DFT results

We ran PBEsol ΔSCF on r2SCAN+rVV10 geometries on a C atom (bonded to 3 H and C) of intact adsorbed acetic acid on bare Mo(110) slab (at a coverage of 0.89/nm²) and found that its C 1s BE (vs. EF, one-point calibration to experiment) is 285.07 eV.
We ran PBEsol ΔSCF on r2SCAN+rVV10 geometries on a C atom (bonded to 3 H and C; one of 2 alike) of intact adsorbed acetylacetone (enol) on hydroxylated m-ZrO2(-111) at a bridging OH coverage of 4.5 nm⁻² (at a coverage of 0.75/nm²) (remark: its lab check passed, but had no case like this; at best metastable, as a reacted form is lower; a bond of the surface opens) and found that its EB(C 1s) (adsorbate-free surface E_vac = 0, calibrated to one experimental line) is 289.74 eV.
We ran r2SCAN ΔSCF on r2SCAN+rVV10 geometries on a C atom (bonded to H, O and 2 C) of gaseous isopropoxodimethylaluminium (AlMe2(OiPr)) (isolated molecule) (remark: its lab check passed, but lacked some of these elements) and found that its C 1s core-electron binding energy (CEBE) relative to vacuum after calibration to a single measured line is 291.90 eV, its XPS chemical shift of C 1s vs. C bonded to 4 H in CH4(g) is 1.06 eV, its initial-state part of BE(C 1s) − BE(1s of C bonded to 4 H in CH4 gas) is 1.93 eV and its final-state contribution to the C 1s core-level shift relative to C bonded to 4 H in gas-phase CH4 is -0.87 eV.
When a C atom (bonded to 3 H and Al; one of 2 alike) of intact adsorbed AlMe2Cl on Ru(0001), with a quarter layer of O in hcp hollows (2×2) (coverage 0.99 per nm²) is calculated with RPBE ΔSCF on r2SCAN+rVV10 geometries (remark: its lab check passed, but had no case like this), the C 1s BE (vs. EF, one-point calibration to experiment) is 282.92 eV.
When a C atom (in C3H9Si; bonded to 3 H and Si; one of 3 alike) of reacted SiMe3Cl (split into C3H9Si (on O) and Cl (on Ti)) on clean anatase TiO2(101) (at a coverage of 0.86/nm²) is calculated with r2SCAN ΔSCF on r2SCAN+rVV10 geometries (remark: its lab check passed, but had no case like this; other products may be lower), the EB(C 1s) (adsorbate-free surface E_vac = 0, calibrated to one experimental line) is 289.31 eV.
We ran r2SCAN ΔSCF on r2SCAN+rVV10 geometries on a C atom (bonded to 3 H and C; one of 2 alike) of intact adsorbed acetylacetone (enol) on bare, unpassivated (-111) surface of the monoclinic polymorph of HfO2 (at a coverage of 0.76/nm²) (remark: its lab check passed, but had no case like this; at best metastable, as a reacted form is lower) and found that its EB(C 1s) (adsorbate-free surface E_vac = 0, calibrated to one experimental line) is 290.00 eV.
When a C atom (bonded to 3 H and Si; C-Si 1.86 Å; one of 5 alike) of intact adsorbed SiMe3(NHSiMe3) on bare, unpassivated amorphous InGaZnO4 (at a coverage of 0.86/nm²) is calculated with HSE06 ΔSCF on r2SCAN+rVV10 geometries (remark: its lab check passed, but had no case like this; one small patch, and a learned potential made the glass; a bond of the surface opens), the EB(C 1s) (adsorbate-free surface E_vac = 0, calibrated to one experimental line) is 290.02 eV.
We ran r2SCAN ΔSCF on r2SCAN+rVV10 geometries on a C atom (bonded to 3 H and C; one of 2 alike) of intact adsorbed SiH3(NEt2) on non-crystalline Al2O3 carrying 7.2 OH per nm² of surface (at a coverage of 0.90/nm²) (remark: its lab check passed, but had no case like this; one small patch, and a learned potential made the glass; the surface is metastable, as it has a lower form) and found that its EB(C 1s) (adsorbate-free surface E_vac = 0, calibrated to one experimental line) is 290.20 eV.